Simulation summary

* tetragonal CuNb2Sb3 (P-4m2), uniaxial [001] strain of -0.75%: r2SCAN cell volume per atom 19.8 Å^3/atom
* orthorhombic BaFe2PAs (Fmm2): HISS+SOC cell volume per atom 18.2 Å^3/atom
* monoclinic SiSn (Cm): PBEsol cell volume per atom 26.6 Å^3/atom
* AlInSbBi (Pmm2): PBEsol cell volume per atom 33.3 Å^3/atom